When InGaF₆(112̄0) surface (R3̄, No. 148) (thickness t = 10.3 Å) is calculated with hybrid DFT (HSE06), the computed E_gap is 5.56 eV.
We ran sX-LDA on a thin (110)-oriented layer of AgBSe₂ (~8 Å thick, indexed on the ordered crystal's axes, outermost Se replaced by Te) and found that its computed E_gap is 1.89 eV.
We ran HISS on MgHgTe₂(110) surface (I4̄2d, No. 122) (thickness t = 6.8 Å) and found that its computed E_gap is 2.53 eV.
We ran DFT-PBEsol on the (100) surface of CaMgIn (P4/nmm) (13.3 Å film) and found that its computed E_gap is 0.00 eV.